Calculations on the reaction Rh(acac)* → Rh(CH3C(O)CHC(CH2)O)* + H* on Si-terminated MnP-type RhSi(011) (axes b < a < c) (acac: acetylacetonate) with optB88-vdW//rev-vdW-DF2 (remark: this method puts whole depositions too far uphill) yield a ΔE of reaction with adsorbates at infinite separation of 0.50 eV. With PBE0-D3(BJ) on r²SCAN+rVV10 geometries, we obtain for the reaction Si-C + HF → Si-F + H-C of one molecule with one Si-C bond in silicon oxycarbide (amorphous, 9 at% C, 0 at% H, model formula Si$_{42}$C$_{10}$O$_{64}$) (one representative site: d(Si–C) = 1.89 Å, attacked Si neighbors 3 O + 1 C, leaving C neighbors 4 Si, ∠Si–C–Si = 107°, 114°, 117° from this bond) (remark: the same calculation in r2SCAN+rVV10 missed its lab check on reaction energies; the glass is a bond-switching model) a reaction energy ΔE referenced to the isolated molecule and the bare glass, negative if favorable of 0.45 eV.